## LiMnS$_{2}$ (C2/m, monoclinic)
DFT-HSE06 results
remark: not the ground state
maximum local spin moment: 3.745 μ_B

## VNb2N3 (Immm)
WC results
D(E) averaged from about 0.2 eV below to about 0.2 eV above E$_{F}$: 0.587 states/eV per atom
spin polarisation in the vicinity of the Fermi level: 30.36 %
maximum local spin moment: 1.320 μ_B

## anatase hafnium dioxide, -1% biaxial strain parallel to (001)
DFT-PBE results
E$_{strain}$: 2.617 meV atom⁻¹
average in-plane stress (tensile positive): -2.826 GPa

## Si3Ge3N8 (Cc), +1.8% shear strain between [001] and [010]
DFT-PBEsol results
average electron effective mass: 0.38 m0

## iron palladium (P$\bar{6}$m2, hexagonal)
DFT-PBE results
lattice constant a: 2.725 angstrom
unit cell dimension c: 4.336 angstrom
density: 9.661 g/cm3
average nearest-neighbour interatomic distance: 2.679 angstrom

## Sn3SiGe4 (P3m1)
PET-OMat-S (machine-learned potential) results
E$_{form}$: 0.1 eV atom⁻¹

## Cs2Sn2Cl3Br3 (P4mm)
DFT-PBEsol results
E$_{form}$: -1.4 eV atom⁻¹

## Y$_{2}$ZrN$_{2}$S$_{2}$ (P$\bar{6}$m2, hexagonal)
SevenNet-l3i5 (machine-learned potential) results
remark: without LO-TO splitting
maximum zone-center phonon frequency (no LO-TO splitting): 617 cm^-1